First-principles data

Task: estimate the MACE-MPA-0 (machine-learned potential) result for SrCaTi2O6 (Fm-3m).
Answer: GH 105.7 GPa, VRH-averaged elastic modulus E 264.6 GPa, elastic stiffness constant C11 323.0 GPa, elastic stiffness constant C12 105.3 GPa, elastic stiffness constant C44 103.6 GPa and Hill-averaged Poisson ratio 0.252

Task: estimate the SevenNet-0 (machine-learned potential) result for NbSi2C3 (P3m1).
Answer: GH 79.60 GPa, VRH-averaged elastic modulus E 210.2 GPa, elastic stiffness constant C11 311.5 GPa, elastic stiffness constant C12 126.5 GPa, elastic stiffness constant C13 133.5 GPa and elastic stiffness constant C33 345.5 GPa

Task: estimate the SevenNet-l3i5 (machine-learned potential) result for HfMoN2 (C2/m).
Answer: GH 71.49 GPa, VRH-averaged elastic modulus E 189.9 GPa, Hill-averaged Poisson ratio 0.328, longitudinal sound velocity vl (polycrystalline) 4.982 km/s, shear sound speed (polycrystalline) 2.521 km/s and elastic Debye temperature θD 376.5 K

Q: What does PET-OMat-S (machine-learned potential) give for CuCo2Ni (P3m1)?
A: The GH is 78.46 GPa, the VRH-averaged elastic modulus E is 204.7 GPa, the elastic stiffness constant C11 is 298.4 GPa, the elastic stiffness constant C12 is 133.5 GPa, the elastic stiffness constant C13 is 96.23 GPa and the elastic stiffness constant C33 is 324.0 GPa.

Task: estimate the DFT-LDA result for ScI3 (P-31m).
Answer: GH 9.57 GPa, VRH-averaged elastic modulus E 23.70 GPa, elastic stiffness constant C11 39.21 GPa, elastic stiffness constant C12 10.46 GPa and elastic stiffness constant C13 4.40 GPa

Task: estimate the MACE-MPA-0 (machine-learned potential) result for ZnIn2GeO6 (P-6m2).
Answer: GH 40.00 GPa, VRH-averaged elastic modulus E 107.4 GPa, elastic stiffness constant C11 213.4 GPa, elastic stiffness constant C12 140.7 GPa, elastic stiffness constant C13 92.52 GPa and elastic stiffness constant C33 97.14 GPa

Task: estimate the PET-OMat-S (machine-learned potential) result for W2CrO9 (P4/mmm).
Answer: GH 106.7 GPa, VRH-averaged elastic modulus E 260.0 GPa, elastic stiffness constant C11 490.8 GPa, elastic stiffness constant C12 19.79 GPa, elastic stiffness constant C13 -6.83 GPa and elastic stiffness constant C33 400.6 GPa

Task: estimate the MACE-MPA-0 (machine-learned potential) result for Zr6TiTe2 (P-62m).
Answer: GH 40.75 GPa, VRH-averaged elastic modulus E 108.5 GPa, elastic stiffness constant C11 152.9 GPa, elastic stiffness constant C12 83.47 GPa, elastic stiffness constant C13 87.59 GPa and elastic stiffness constant C33 144.3 GPa

Task: estimate the PET-OMat-S (machine-learned potential) result for MnCoNi2B2 (Fmm2).
Answer: GH 107.5 GPa and VRH-averaged elastic modulus E 276.4 GPa

Q: What does PET-OMat-S (machine-learned potential) give for MgCdNi4O8 (I-4m2)?
A: The GH is 50.01 GPa, the VRH-averaged elastic modulus E is 132.9 GPa, the elastic stiffness constant C11 is 230.7 GPa, the elastic stiffness constant C12 is 50.77 GPa, the elastic stiffness constant C13 is 109.4 GPa and the elastic stiffness constant C33 is 163.6 GPa.

Q: What does PET-OMAD-S (machine-learned potential) give for Sn3Sb2Te6 (C2/m)?
A: The GH is 15.87 GPa and the VRH-averaged elastic modulus E is 41.85 GPa.

Q: What does PET-OMat-S (machine-learned potential) give for Fe9Pt2Co (P4/mmm)?
A: The GH is 61.10 GPa, the VRH-averaged elastic modulus E is 163.2 GPa, the elastic stiffness constant C11 is 271.1 GPa, the elastic stiffness constant C12 is 69.82 GPa, the elastic stiffness constant C13 is 154.4 GPa and the elastic stiffness constant C33 is 192.7 GPa.

Q: What does PET-OMat-S (machine-learned potential) give for wurtzite SiGe (P63mc)?
A: The GH is 51.93 GPa, the VRH-averaged elastic modulus E is 125.4 GPa, the energy relative to the Pm phase is 5.68 meV per atom, the Hill-averaged Poisson ratio is 0.208, the Vickers hardness (empirical model) is 7.842 GPa and the longitudinal sound velocity vl (polycrystalline) is 6.078 km/s.

Q: What does Stillinger-Weber (force field) give for CdHgZnTe3 (Imm2)?
A: The GH is 17.78 GPa and the VRH-averaged elastic modulus E is 47.22 GPa.

Task: estimate the EAM (force field) result for WMoAl10 (P312).
Answer: GH 20.85 GPa, VRH-averaged elastic modulus E 56.85 GPa, elastic stiffness constant C11 107.4 GPa, elastic stiffness constant C12 60.87 GPa, elastic stiffness constant C13 45.22 GPa and elastic stiffness constant C33 106.9 GPa

Q: What does SevenNet-l3i5+D3(BJ) (machine-learned potential) give for ZrGeO4 (Cmmm)?
A: The GH is 100.5 GPa, the VRH-averaged elastic modulus E is 260.5 GPa, the Hill-averaged Poisson ratio is 0.297, the longitudinal sound velocity vl (polycrystalline) is 7.915 km/s, the shear sound speed (polycrystalline) is 4.256 km/s and the elastic Debye temperature θD is 629.1 K.

Q: What does rigid-ion Morse (force field) give for ilmenite-type MgSnO3 (R-3)?
A: The GH is 68.84 GPa, the VRH-averaged elastic modulus E is 179.1 GPa, the elastic stiffness constant C11 is 286.4 GPa, the elastic stiffness constant C12 is 115.7 GPa, the elastic stiffness constant C13 is 84.22 GPa and the elastic stiffness constant C33 is 225.6 GPa.

Q: What does DFT-LDA give for zinc-blende SnGe?
A: The GH is 37.18 GPa, the VRH-averaged elastic modulus E is 91.26 GPa, the elastic stiffness constant C11 is 91.87 GPa, the elastic stiffness constant C12 is 37.73 GPa and the elastic stiffness constant C44 is 45.99 GPa.

Q: What does MACE-MPA-0 (machine-learned potential) give for Pb3C2Ge (P3m1)?
A: The GH is 16.51 GPa, the VRH-averaged elastic modulus E is 44.92 GPa, the elastic stiffness constant C11 is 76.10 GPa, the elastic stiffness constant C12 is 33.98 GPa, the elastic stiffness constant C13 is 46.48 GPa and the elastic stiffness constant C33 is 80.52 GPa.

Q: What does DFT (PBEsol) give for ThOTe (P4/nmm)?
A: The GH is 62.40 GPa, the VRH-averaged elastic modulus E is 155.3 GPa, the elastic stiffness constant C11 is 188.9 GPa, the elastic stiffness constant C12 is 81.06 GPa, the elastic stiffness constant C13 is 71.64 GPa and the elastic stiffness constant C33 is 115.8 GPa.

Q: What does DFT (r2SCAN) give for cubic SrHfO3?
A: The GH is 110.1 GPa, the VRH-averaged elastic modulus E is 274.4 GPa, the elastic stiffness constant C11 is 377.2 GPa, the elastic stiffness constant C12 is 81.90 GPa and the elastic stiffness constant C44 is 90.33 GPa.
When SrHfO3 (orthorhombic perovskite, Pnma) is measured, the shear modulus is 87.9 GPa (ceramic, 298 K, 91% dense, ultrasonic pulse-echo). When SrHfO3 (perovskite, Pnma) is measured, the Young's modulus is 220 GPa (polycrystal, 91% dense).

Q: What does PET-OMat-S (machine-learned potential) give for AuCu4Al5 (C2/m)?
A: The GH is 54.86 GPa and the VRH-averaged elastic modulus E is 141.1 GPa.

Q: What does DFT (PBEsol) give for cubic ZrOS?
A: The GH is 54.60 GPa, the VRH-averaged elastic modulus E is 145.4 GPa, the elastic stiffness constant C11 is 211.1 GPa, the elastic stiffness constant C12 is 110.2 GPa and the elastic stiffness constant C44 is 57.53 GPa.

Q: What does EAM (force field) give for Fe2CoNi (P4/mmm) (remark: doubtful: it relaxed to a cell whose proportions differ from the given one's by over 8%)?
A: The GH is 54.44 GPa, the VRH-averaged elastic modulus E is 146.2 GPa, the elastic stiffness constant C11 is 177.0 GPa, the elastic stiffness constant C12 is 145.3 GPa, the elastic stiffness constant C13 is 144.6 GPa and the elastic stiffness constant C33 is 175.8 GPa.